Y2AlTe [Cmcm] by r2SCAN -> shear modulus 40 GPa, Young's modulus 99 GPa
La<sub>2</sub>TlIn [P4/mmm, #123] by r2SCAN -> shear modulus 20 GPa, Young's modulus 53 GPa
Ag<sub>2</sub>Cd<sub>3</sub>Cl<sub>8</sub> [C2/m, #12] by r²SCAN+rVV10 -> bulk modulus 34 GPa
KCu<sub>2</sub>Se<sub>2</sub> [I4/mmm, #139] by r2SCAN -> shear modulus 16 GPa, Young's modulus 42 GPa